First-principles data

## gaseous VCl3I, name: trichloroiodovanadium
binary-encounter-Bethe (BEB) theory on G0W0 levels//ωB97X-D3(BJ) results
remark: not checked against measurements
electron-impact ionisation rate coefficient for Maxwellian electrons at kT = 2 eV: 4.8e-16 m³/s
electron-impact ionisation rate coefficient for Maxwellian electrons at kT = 3 eV: 4.2e-15 m³/s
electron-impact ionisation rate coefficient for Maxwellian electrons at kT = 5 eV: 2.8e-14 m³/s
electron-impact ionisation rate coefficient for Maxwellian electrons at kT = 10 eV: 1.4e-13 m³/s

## gaseous WO2Cl2, name: dichlorodioxotungsten
binary-encounter-Bethe (BEB) theory on G0W0 levels//ωB97X-D3(BJ) results
remark: not checked against measurements
electron-impact ionisation rate coefficient for Maxwellian electrons at kT = 2 eV: 1.3e-16 m³/s
electron-impact ionisation rate coefficient for Maxwellian electrons at kT = 3 eV: 1.6e-15 m³/s
electron-impact ionisation rate coefficient for Maxwellian electrons at kT = 5 eV: 1.3e-14 m³/s
electron-impact ionisation rate coefficient for Maxwellian electrons at kT = 10 eV: 8.1e-14 m³/s

## gaseous ZrCl(OH), name: chloro(hydroxo)zirconium
binary-encounter-Bethe (BEB) theory on G0W0 levels//ωB97X-D3(BJ) results
remark: not checked against measurements; a ground state's spin is unsure
electron-impact ionisation rate coefficient for Maxwellian electrons at kT = 2 eV: 1.1e-15 m³/s
electron-impact ionisation rate coefficient for Maxwellian electrons at kT = 3 eV: 5.6e-15 m³/s
electron-impact ionisation rate coefficient for Maxwellian electrons at kT = 5 eV: 2.5e-14 m³/s
electron-impact ionisation rate coefficient for Maxwellian electrons at kT = 10 eV: 1e-13 m³/s

## gaseous WF2Cl3, name: trichlorodifluorotungsten
binary-encounter-Bethe (BEB) theory on G0W0 levels//ωB97X-D3(BJ) results
remark: not checked against measurements
electron-impact ionisation rate coefficient for Maxwellian electrons at kT = 2 eV: 2.7e-16 m³/s
electron-impact ionisation rate coefficient for Maxwellian electrons at kT = 3 eV: 2.6e-15 m³/s
electron-impact ionisation rate coefficient for Maxwellian electrons at kT = 5 eV: 1.9e-14 m³/s
electron-impact ionisation rate coefficient for Maxwellian electrons at kT = 10 eV: 1.1e-13 m³/s